Computed values

r²SCAN ΔSCF on r²SCAN+rVV10 geometries gives a surface Zn atom (bonded to 3 O, and to O of the adsorbate; 1.3 Å below the adsorbate-free surface's top heavy atom) beside intact adsorbed H2O on hydroxyl-terminated wurtzite ZnO(0001) with bridging OH at a surface density of 5.6 nm⁻² (coverage 0.92 per nm²) (remark: the slab has an unscreened polarization field; the slab's own field lowers the top's lines by roughly 0.2 eV against the substrate's; its calibration, in a metal, may not carry over; a bond of the surface opens) a Zn 2p3/2 BE (vs. E_vac of the adsorbate-free surface, one-point calibration to experiment) of 1024.44 eV.